DFT results

Formula  Symmetry  System  Method  Remark  Result  experimental value
trigonal Se  P3121  +4.5% shear strain between [11-20] and [0001]  r2SCAN+D3(BJ)  doubtful: it relaxed to a cell whose proportions differ from the given one's by over 8%  optical absorption threshold at 10 per micron 1.637 eV; reflectance at 589 nm 34.69 %; index of refraction at 589 nm 3.768; optical constant k at λ = 589 nm 0.588; index of refraction at 193 nm 1.679; optical constant k at λ = 193 nm 1.167  unstrained Se (trigonal, P3121): refractive index = 2.79 (single crystal, at 1060 nm, least principal value)
Ta5C3P2  R-3m  -  vdW-DF3-opt1  -  near-Fermi-level density of states (DOS, window half-width ≈ 0.2 eV) 0.281 states/eV per atom  -